Simulation summary

We ran HSE on a (100) film of Ti2WB2 (about 9 Å thick (on the ordered crystal's own axes), with Zr for the outermost Ti) and found that its theoretical band gap is 0.00 eV.

When a slab model of the (101) surface of EuAgSeF (thickness: approx. 11 Å) is calculated with r²SCAN, the density of states within about 0.2 eV of the Fermi level is 1.749 states/eV per atom, the spin polarisation near the Fermi level is 99.04 % and the largest spin moment on one atom is 6.796 μB.

We ran TM on V7Rh (space group Im-3m) and found that its density of states within about 0.4 eV of the Fermi level is 1.254 states/eV per atom.

When the (010) surface of CdHgZn3Te5 (space group Cm) (4.4 Å film) is calculated with GGA-PBEsol, the ionization potential is 5.28 eV.

We ran GGA-PBEsol on the (100) surface of RuCo2CuAl4 (space group I4/mmm) (3.9 Å film) and found that its work function is 4.84 eV.

When Zn2Si2PSbAs2 (space group C2) is calculated with HSE, the hole mass (harmonic mean over directions) is 0.198 m_e and the energy of mixing from Zn2Si2PAs3 and Zn2Si2PSb3 in the C2 structure is 11.80 meV/atom.

When HfZr3Zn2In5 (space group No. 6) is calculated with r²SCAN, the density of states within about 0.4 eV of the Fermi level is 0.389 states/eV per atom, the shear modulus (Hill average) is 58.16 GPa, the Young's modulus (Hill average) is 145.8 GPa, the energy of mixing from Zr4Zn2In5 and Hf4Zn2In5 in the P2/m structure is -2.297 meV/atom, the Poisson's ratio (Hill average) is 0.254 and the longitudinal speed of sound in a polycrystal is 4.573 km/s.

We ran DFT-LDA on the (100) surface of CaPdGa2Ge (space group I4mm) (8.2 Å film) (remark: doubtful: it includes the strain energy of another functional's geometry) and found that its surface energy is 1.14 J/m².